Mg3Ga9As11 (R3m, No. 160) / DFT-r2SCAN / cell volume per atom: 23.0 Å³ per atom